Simulation summary

Q: What does r2SCAN+rVV10 give for Al₂SnO₅ (space group #63)?
A: The magnetic moment per atom is 0.0 μB per atom.

Q: What does r2SCAN+rVV10 give for Zn₃NiTe₅ (space group #143) (remark: the magnetic order is undecided)?
A: The magnetic moment per atom is 0.0 μB per atom.

Task: estimate the r2SCAN+rVV10 result for Zn₂GaSbN₄ (space group #82).
Answer: magnetic moment per atom 0.0 μB per atom

Task: estimate the r2SCAN result for YHfGe₂N₅ (space group #67).
Answer: magnetic moment per atom 0.0 μB per atom

Task: estimate the r2SCAN+U result for Ba₃VO₄(PO₄) (space group #160).
Answer: magnetic moment per atom 0.0 μB per atom

Task: estimate the r2SCAN+rVV10 result for CrTe (space group #129) (remark: the magnetic order is undecided).
Answer: magnetic moment per atom 2.0 μB per atom
As measured, CrTe (P63/mmc) has a saturation moment per atom of 1.25 μB (0 K).

Task: estimate the r2SCAN result for Si₃As₂S₃ (space group #5).
Answer: magnetic moment per atom 0.0 μB per atom

Q: What does r2SCAN give for SrAu₄S₃ (space group #11)?
A: The magnetic moment per atom is 0.0 μB per atom.

Q: What does r2SCAN+rVV10 give for LaSnTaO6 (space group P21/c)?
A: The magnetic moment per atom is 0.0 μB per atom.

Task: estimate the r2SCAN+rVV10 result for TiTa₄Se₆S₂ (space group #194) (remark: the magnetic order is undecided).
Answer: magnetic moment per atom 0.1 μB per atom

Task: estimate the r2SCAN+U result for GeV₂O₆ (space group #136).
Answer: magnetic moment per atom 0.0 μB per atom

Task: estimate the r2SCAN result for Mo₃N₂₀ (space group #141).
Answer: magnetic moment per atom 0.0 μB per atom

Q: What does r2SCAN+U give for Co₂FeSbO₆ (space group #146)?
A: The magnetic moment per atom is 0.1 μB per atom.

Q: What does r2SCAN give for Ta3N (space group P6322)?
A: The magnetic moment per atom is 0.0 μB per atom.

Task: estimate the r2SCAN result for Pd₈Si (space group #63).
Answer: magnetic moment per atom 0.0 μB per atom

Task: estimate the r2SCAN result for Ti₄CoNi (space group #216) (remark: the magnetic order is undecided).
Answer: magnetic moment per atom 0.1 μB per atom